Calculated properties

DFT (PBEsol) predicts that KScTi₂O₆ (I4̄2m) (3 GPa) has a CBM effective mass of 1.24 mₑ.

SCAN gives Pt₂Pd₂GeSi₃ (Pm) (-3.6% [100] uniaxial strain, lateral dimensions fixed) a DOS within ~0.2 eV of E_F of 0.252 states/eV per atom.

DFT (PBEsol) predicts that TiCrC₂ (R3̄m) (-3.6% [0001] uniaxial strain, lateral dimensions fixed) has a DOS within ~0.2 eV of E_F of 0.527 states/eV per atom, an avg. Fermi velocity v_F of 2.864 10⁵ m/s, a ΔE vs. the undeformed cell of 21.88 meV/atom and a uniaxial stress σ (positive in tension) of -22.13 GPa.

DFT (PBEsol) gives LuTiAl₂O₆ (P4/mmm) (6 GPa) a mean atomic volume of 9.4 Å³ per atom.

DFT (PBE) predicts that Hg3As2 (Pn-3m) has a DOS within ~0.2 eV of E_F of 0.373 states/eV per atom.

r2SCAN meta-GGA gives GaAl₂BN₄ (Pm) a calculated electronic band gap of 4.21 eV.

r2SCAN meta-GGA predicts that beta-Sn₃N₄ (P6₃/m) (-3% biaxial strain parallel to (0001)) has a lattice parameter along the a axis of 8.591 angstrom, a c of 3.505 angstrom, a D_calc of 6.109 g/cm3, an average nearest-neighbor distance of 2.010 angstrom, a shortest N–neighbor distance in the first coordination shell of 1.997 angstrom and a first-shell N bond distance (max.) of 2.043 angstrom. As measured, unstrained Sn3N4 (γ, spinel, Fd-3m) has a density of 7.42 g/cm³.

DFT (PBE) gives Ga₄AlNAs₄ (R3m) a mean atomic volume of 21.6 Å³ per atom.